PET-OMat-S (machine-learned potential) run on Sc2ZrAs2Se2 (space group Pmmm) finished: average volume per atom = 22.8 Å3/atom
revPBE run on trigonal ordered HgSe0.5Te0.5 (space group P3m1) finished: average volume per atom = 34.9 Å3/atom